B20 CoSi, (001) in-plane biaxial strain of +1% by AM05 -> lowest optical phonon at the zone centre (negative if imaginary) 205.9 cm⁻¹
BiTaF8 in Cmmm, at 1.5 GPa by PBE+D3(BJ) -> volume 13.4 Å³ per atom
InTi2S4I in P4/mmm by DFT (PBE) -> computed band gap 0.00 eV
La2Ag4PbGa in R-3m, +5.4% shear strain between [1-100] and [0001] by PET-OMat-S (machine-learned potential) -> energy relative to the unstrained cell 0.993 meV/atom, shear stress 0.381 GPa
tetragonal NbZrSr2O6 in I4/m, tetragonal, (100) in-plane biaxial strain of +1.2% by DFT (PBE) -> lattice constant c 8.386 Å, density 5.418 g/cm³, mean distance to the nearest neighbour 2.175 Å, shortest distance from O to its first shell of neighbours 2.035 Å, longest distance from O to its first shell of neighbours 2.132 Å, strain normal to the (100) plane -0.991 %
GaIn2Sb3Te9, 2D sheet by HSE06@PBE (remark: doubtful: the step to a band edge, which was taken from another method's bands, may not hold here) -> electron affinity 4.50 eV
monoclinic ZrGeSiO6 in P2, monoclinic by rSCAN (remark: doubtful) -> hole mass (harmonic mean over directions) 2.596 m_e
monoclinic Al8Cu3Rh in C2, monoclinic by MACE-MPA-0 (machine-learned potential) -> shear modulus (Hill average) 41.82 GPa, Young's modulus (Hill average) 112.2 GPa
Zr4AlN3 in P63/mmc, at 5 GPa by DFT (PBEsol) -> volume 13.6 Å³ per atom
GeSiN2O in P21 by DFT (PBE) -> mean electron effective mass 0.42 electron masses
rhombohedral Li2K2AsBr in R3m, rhombohedral, external pressure of 2 GPa by HSEsol -> computed smallest direct gap 0.895 eV
rutile-type MgH2, external pressure of 16 GPa by PW91 -> mean electron effective mass 0.62 electron masses
rhombohedral AlScLa2O6 in R-3, rhombohedral, (0001)-plane biaxial strain: +1.6%, cell clamped out of plane by BLYP -> hole mass (harmonic mean over directions) 1.037 m_e
orthorhombic SnHf2GeO8 in Immm, orthorhombic, (001) in-plane biaxial strain of -1.6% by DFT (PBE) -> hole mass (harmonic mean over directions) 1.733 m_e, energy relative to the unstrained cell 11.39 meV/atom, mean in-plane stress, positive in tension -9.724 GPa
hexagonal LuCaNH2 in P-6m2, hexagonal by PBE0 (remark: doubtful: the step to a band edge, which was taken from another method's bands, may not hold here) -> computed smallest direct gap 1.615 eV
monoclinic CrMo2Zr in P2/m, monoclinic by SevenNet-0 (machine-learned potential) (remark: doubtful: it relaxed to a cell whose proportions differ from the given one's by over 8%) -> formation energy 0.09 eV per atom
LuGaGe in P-6m2 by MACE-MPA-0 (machine-learned potential) -> shear modulus (Hill average) 32.17 GPa, Young's modulus (Hill average) 84.44 GPa, elastic constant C11 103.7 GPa, elastic constant C12 67.27 GPa, elastic constant C13 50.28 GPa, elastic constant C33 133.1 GPa
tetragonal RuTiSr2O6 in I4/m, tetragonal, (001) in-plane biaxial strain of -1.6% by DFT (PBEsol) (remark: doubtful) -> spin polarisation near the Fermi level -51.91 %
Ga2PAs in P-4m2, on the lattice of In2PAs by GFN1-xTB (tight binding) -> shear modulus (Hill average) 25.02 GPa, Young's modulus (Hill average) 57.66 GPa, elastic constant C11 63.12 GPa, elastic constant C12 7.42 GPa, elastic constant C13 12.76 GPa, elastic constant C33 56.63 GPa
rhombohedral Al4NiPt3 in R3, rhombohedral by DFT (PBEsol) -> formation energy -0.95 eV per atom
rhombohedral Mg3FeS8 in R-3, rhombohedral by MACE-MPA-0 (machine-learned potential) -> shear modulus (Hill average) 41.61 GPa, Young's modulus (Hill average) 104.1 GPa, elastic constant C11 125.6 GPa, elastic constant C12 42.18 GPa, elastic constant C13 42.20 GPa, elastic constant C33 121.5 GPa
rhombohedral Li2GeWO6 in R-3, rhombohedral, (10-10) in-plane biaxial strain of +2.4% by DFT-LDA -> energy relative to the unstrained cell 12.41 meV/atom, mean in-plane stress, positive in tension 8.578 GPa
Ni2Cu2InGa in P-6m2 by DFT-LDA -> density of states at the Fermi level 0.496 states/eV per atom
monoclinic TiY2SiO7 in Cm, monoclinic by MACE-MPA-0 (machine-learned potential) -> bulk modulus 113 GPa